Computed values

1. Cs2GeCl6 (cesium hexachlorogermanate) (Fm-3m, no. 225): r2SCAN computed bandgap 2.7 eV
2. ordered Ba0.25Sr0.75O (Pm-3m, no. 221): GW (G₀W₀@PBE) computed bandgap 3.8 eV
3. rutile ZnF2 (P42/mnm), at 3 GPa: MS2 computed bandgap 3.6 eV; vs experiment: ZnF2 (P42/mnm) at ambient pressure: band gap 7.0 eV
4. W3Ni (Pm-3m, no. 221): SCAN computed bandgap 0.0 eV
5. rock-salt SrSe (Fm-3m): GLLB-SC computed bandgap 4.3 eV; vs experiment: band gap 3.81 eV (NaCl structure, 2 K, indirect, X-Gamma)
6. hexagonal tungsten mononitride (P-6m2, no. 187): LDA computed bandgap 0.0 eV
7. AlSb (aluminum antimonide), +1.5% equibiaxial strain in (001), other strain components zero: PBE0 computed bandgap 2.4 eV; vs experiment: unstrained AlSb (sphalerite, F-43m): band gap 1.6 eV (298 K)
8. GeC (germanium carbide) (R-3m, no. 166): PBE computed bandgap 0.5 eV
9. AgAl3 (P-6m2, no. 187): PBE computed bandgap 0.0 eV
10. GaBP2 (P3m1, no. 156), biaxial ε_∥ = +3.6%, (0001) plane: GW (G₀W₀@LDA) computed bandgap 1.4 eV
11. V3NbN4 (Pm-3m, no. 221): PBE computed bandgap 0.0 eV
12. LiF (lithium fluoride): optB88-vdW computed bandgap 9.2 eV; vs experiment: band gap 13.6 eV (NaCl structure)